| Formula | Space group | Case | Functional | Ionisation energy [eV] |
|---|---|---|---|---|
| Ag3AuS2 | Ibam | (010) surface, 19.0 Å film | LDA | 5.09 |
| CsGaBiH | P3m1 | (11-20) surface, 11.3 Å film | GGA-PBEsol | 3.67 |
| Hg1 Pb2 S5 Sn2 (010) surface | Cm | film 8.3 angstroms in thickness | LDA | 4.75 |
| ordered In1.5Ga0.5NAs (010) surface | Cm | film 3.8 angstroms in thickness | HISS | 6.12 |